First-principles data

Q: What does r2SCAN+rVV10 give for orthorhombic F5 Zn2 (space group Immm)?
A: The volume is 12.4 Å³/atom.